First-principles data

[r²SCAN+rVV10] InF₃ (011̄2), reaction In* + 3 F* + 3 H(Me2amd)(g) → In vacancy + In(Me2amd)3(g) + 3 HF(g) (Me2amd = N,N'-dimethylacetamidinate) at a top In atom (originally bonded to 6 F), 1.17 nm² slab cell (remark: this method missed its lab check on which materials etch): overall reaction energy per atom removed = 4.47 eV
[ωB97M-V//r²SCAN+rVV10] amorphous AlOF, reaction Al* + 3 F* + 2 PMe3(g) → Al vacancy + AlF3(PMe3)2(g) at a top Al atom (originally bonded to 4 F and 2 O), in a rebuilt form of the surface, 1.39 nm² cell (remark: not checked against measurements; one site of one small amorphous model): overall reaction energy per atom removed = 3.28 eV
[ωB97M-V//r²SCAN+rVV10] LaCl₃ (101̄0), reaction La* + 3 Cl* + Hacac(g) → La vacancy + LaCl2(acac)(g) + HCl(g) at a top La atom (originally bonded to 8 Cl), 1.96 nm² slab cell (remark: r2SCAN+rVV10 missed its lab check on which materials etch): overall reaction energy per atom removed = 4.70 eV
[HSE06-D3(BJ)//r²SCAN+rVV10] fluorinated beta-Ga₂O₃(010), 11.6 F/nm², reaction Ga* + 3 F* + CH3COOH(g) → Ga vacancy + GaF2(CH3COO)(g) + HF(g) at a top Ga atom (originally bonded to 3 F and 2 O), 1.37 nm² slab cell (remark: r2SCAN+rVV10 missed its lab check on which materials etch; the surface is metastable, as it has a lower form): overall reaction energy per atom removed = 3.80 eV
[HSE06-D3(BJ)//r²SCAN+rVV10] beta-ZrF₄ (100), reaction Zr* + 4 F* + C2H6(g) → Zr vacancy + ZrF3(C2H5)(g) + HF(g) at a top Zr atom (originally bonded to 6 F), 1.54 nm² slab cell (remark: r2SCAN+rVV10 missed its lab check on which materials etch): overall reaction energy per atom removed = 5.42 eV
[rev-vdW-DF2//r²SCAN+rVV10] α-AlF3(11-20), reaction Al* + 3 F* + NH3(g) → Al vacancy + AlF3(NH3)(g) at a top Al atom (originally bonded to 5 F), 1.39 nm² cell (remark: not checked against measurements): overall reaction energy per atom removed = 1.82 eV
[ωB97M-V//r²SCAN+rVV10] HfF4(100), reaction Hf* + 4 F* + 3 CH3COOH(g) → Hf vacancy + HfF(CH3COO)3(g) + 3 HF(g) at a top Hf atom (originally bonded to 6 F), 1.52 nm² cell (remark: r2SCAN+rVV10 missed its lab check on which materials etch): overall reaction energy per atom removed = 3.70 eV
[r²SCAN+rVV10] NiCl₂ (101̄4), reaction Ni* + 2 Cl* + 2 iPrOH(g) → Ni vacancy + Ni(OiPr)2(g) + 2 HCl(g) at a top Ni atom (originally bonded to 5 Cl), 1.44 nm² slab cell (remark: this method missed its lab check on which materials etch): overall reaction energy per atom removed = 4.75 eV